First-principles data

Calculations on Cd2SeS (space group I-42d, tetragonal) with HSE06 yield a calculated lowest direct bandgap of 1.75 eV.